crystal; space group; theory; remark; lowest optical phonon at the zone centre (negative if imaginary) [cm⁻¹]
francium nickel telluride (Fr2Ni3Te4); Fmmm; PET-MAD-S 1.6 (machine-learned potential); -; 35.23
CrRh2 intermetallic; P6_3/mmc; PET-OMat-S (machine-learned potential); -; 62.89
Ca2AlGeAs; P21/m; SevenNet-0 (machine-learned potential); -; 61.29
MnRh3Pt intermetallic; P2_1/m; DFT (r2SCAN); not the ground state; 107.5
FeCo4Pt; P6/mmm; DFT (r2SCAN); -; 16.81
YScAuAg; P4mm; DFT (PBEsol); -; 73.97
ScZrSnC; P-6m2; DFT (PBEsol); -; 63.40
LaAuZn2In; I-4m2; DFT (PBEsol); -; 64.69